Calculated properties

compound, space group, system, functional, remark, result, observed
B3P2Sb, P3m1, "(11-20)-oriented surface, 8.5 Å thin film", DFT (PBE), -, E_vac − E_VBM 4.93 eV, -
Au2InSb2Sn, R3m, -, DFT (PBE), -, "near-Fermi-level density of states (DOS, window half-width ≈ 0.2 eV) 0.437 states/eV per atom", -
AlCuGa, F-43m, "neutral vacancy on the Cu sublattice (VCu), 24-atom simulation cell, with respect to the elemental phases", DFT (PBE), doubtful: it includes the strain energy of another functional's geometry, defect formation energy 0.90 eV, -
Ba2O6TiZr, Fm-3m, "neutral vacancy on the Ti sublattice (VTi), 40-atom simulation cell", mBJ, "doubtful: the moment doesn't fit the electron count, so bands are partly filled on this k-mesh", net spin magnetisation per cell 3.332 μB; max. atomic spin moment m_s 0.508 μB, -
CoCuNi, I4mm, "(110)-oriented surface, 3.5 Å thin film", r2SCAN meta-GGA, doubtful: it includes the strain energy of another functional's geometry, surface formation energy 2.15 J/m^2, -
lanthanum oxyselenide, P-3m1, "neutral vacancy on the La sublattice (VLa), 30-atom simulation cell", DFT-LDA, doubtful, net spin magnetisation per cell 0.470 μB; max. atomic spin moment m_s 0.051 μB, -
CoFeSi4, R-3m, "neutral Fe antisite on the Co site (FeCo), 24-atom simulation cell, with respect to the elemental phases", DFT (PBE), -, defect formation energy 0.67 eV, -
ilmenite sodium bismuthate, R-3, "(11-20)-oriented surface, 8.4 Å thin film", r2SCAN meta-GGA, -, surface formation energy 1.02 J/m^2, -
Al5PAs3Sb, R3m, -, DFT (PBE), -, hole effective mass m_h* harmonically averaged over directions 0.274 m₀; G_H 38.06 GPa; E_VRH 95.51 GPa; elastic stiffness coefficient c11 121.7 GPa; elastic stiffness coefficient c12 38.96 GPa, -
nickel disilicide, Fm-3m, "In on the Si site (InSi), site fraction 1/16", PET-MAD-S 1.6 (machine-learned potential), -, substitution energy E_sub 0.99 eV, -
zinc-blende magnesium oxide, -, -, HSE03, -, calculated energy band gap 4.94 eV, "MgO (rock salt, Fm-3m): band gap = 7.7 eV"
NiSi, -, "(001) film, about 8 Å thick, with Co for the outermost Ni", DFT (PBE), -, WF 4.36 eV, -
silver, Fm-3m, "(001)-oriented surface, 12.2 Å thin film", DFT (PBE), -, WF 4.25 eV, "work function = 4.64 eV (fcc, single crystal, (001) face)"
Hf2Zr3N5, C2/m, -, SevenNet-0 (machine-learned potential), -, ΔE_f -1.75 eV/atom, -
GeSi3C3Sn, P3m1, "neutral Cu interstitial, 32-atom cell, from the pure elements", SevenNet-l3i5 (machine-learned potential), -, defect formation energy 0.43 eV, -
Al2Cu, P2/m, "(001)-oriented surface, 19.7 Å thin film", DFT (PBEsol), -, surface formation energy 1.10 J/m^2, -
Mg5S6Zn, C2/m, -, r2SCAN meta-GGA, -, a-axis length 18.99 Å; unit cell dimension b 3.658 Å; c 6.337 Å, -
HfSi2Ti, P21/m, "(010)-oriented surface, 5.6 Å thin film", DFT (PBE), -, WF 3.96 eV, -
B2 cobalt aluminide, Pm-3m, "Ga on the Al site (GaAl), site fraction 1/16", DFT (PBEsol), doubtful, "near-Fermi-level density of states (DOS, window half-width ≈ 0.4 eV) 0.437 states/eV per atom", -
Bi2S3Sb2Te3, Cm, "neutral vacancy on the Sb sublattice (VSb) (site 2 of 2), 30-atom simulation cell, with respect to the elemental phases", PBE+D3(BJ), -, defect formation energy 2.30 eV, -
AlGaS3, R-3, -, DFT (PBEsol), -, a-axis length 6.073 Å; c 16.44 Å, -
GeO4Si, P21/c, "(010)-oriented surface, 6.6 Å thin film", DFT (PBEsol), -, EA 5.65 eV, -
AgKS4Sb2, C2, "(100)-oriented surface, 13.6 Å thin film", DFT (PBEsol), -, calculated lowest direct band-gap energy E_dir 1.256 eV, -
S3Sn2Te, Ima2, "Cl on the S site (ClS) (site 1 of 2), site fraction 1/12", r²SCAN+D3(BJ), doubtful: it includes the strain energy of another functional's geometry, substitution energy E_sub -0.55 eV, -